DFT results

Task: estimate the HSE06 ΔSCF on r2SCAN+rVV10 geometries result for an O atom (in C4H10O3P; bonded to P, and to Si of the surface) of reacted BuPO3H2 (split into C4H10O3P (on Si) and H (on O)) on dried amorphous SiO2, with strained, exposed Si and 1.4 free OH per nm² (coverage 0.69 per nm²) (remark: its lab check passed, but had no case like this; one small patch, and a learned potential made the glass; the surface is metastable, as it has a lower form; other products may be lower).
Answer: oxygen 1s ionisation energy referred to the adsorbate-free surface's vacuum level after calibration against a single measured line 538.86 eV and O 1s binding energy shift relative to the substrate peak 0.70 eV

Q: What does PBEsol ΔSCF on r2SCAN+rVV10 geometries give for an O atom (bonded to C, and to Ir of the surface) of intact adsorbed HCOOH on Ir(111), with a quarter layer of O in fcc hollows (2×2) (coverage 0.98 per nm²)?
A: The O 1s core-electron binding energy (CEBE) from EF on a scale anchored to one measured line is 532.20 eV.